Computed values

orthorhombic Ta<sub>2</sub>CSe [Imm2], (010) surface plane, 9.7 Å thick film
functional: r²SCAN
density of states within about 0.2 eV of the Fermi level: 0.520 states/eV per atom

L12 Ni<sub>3</sub>Fe, (111) surface plane, 8.2 Å thick film
functional: WC
density of states within about 0.2 eV of the Fermi level: 0.856 states/eV per atom
largest spin moment on one atom: 2.953 μB

tetragonal WCu [P4/mmm], (110) surface plane, 3.7 Å thick film
functional: GGA-PBE
density of states within about 0.2 eV of the Fermi level: 0.600 states/eV per atom

PtNiGeSi [Pmc21], (010) surface, 17.7 Å film
functional: GGA-PBE
density of states within about 0.2 eV of the Fermi level: 0.400 states/eV per atom

monoclinic ordered Hf<sub>0.6</sub>Zr<sub>0.4</sub> [C2/m], (001) surface plane, 21.7 Å thick film
functional: GGA-PBE
density of states within about 0.2 eV of the Fermi level: 1.167 states/eV per atom

Ti2CN [Pmmn], (001) surface, 6.0 Å film
functional: GGA-PBEsol
density of states within about 0.2 eV of the Fermi level: 0.631 states/eV per atom

monoclinic ZrMoSe<sub>2</sub>Te<sub>2</sub> [Cm], sheet, 2L
functional: rev-vdW-DF2
density of states within about 0.2 eV of the Fermi level: 0.486 states/eV per atom

ScAgGe, (10-10) film, about 8 Å thick (on the ordered crystal's own axes)
functional: DFT-LDA
density of states within about 0.2 eV of the Fermi level: 0.538 states/eV per atom

rhombohedral Zr<sub>2</sub>CN [R-3m], (11-20) surface plane, 9.9 Å thick film
functional: GGA-PBE
density of states within about 0.2 eV of the Fermi level: 0.410 states/eV per atom

orthorhombic TiSi [Cmmm], (010) surface plane, 8.2 Å thick film
functional: r2SCAN+rVV10
density of states within about 0.2 eV of the Fermi level: 0.751 states/eV per atom

orthorhombic W<sub>5</sub>Mo<sub>2</sub> [Fmmm], (100) surface plane, 4.8 Å thick film
functional: r²SCAN
density of states within about 0.2 eV of the Fermi level: 0.893 states/eV per atom

Ta<sub>2</sub>NbGe<sub>4</sub>Si<sub>2</sub>, (001) film, ~13 Å thick, indexed on the ordered crystal's axes
functional: r²SCAN
density of states within about 0.2 eV of the Fermi level: 0.643 states/eV per atom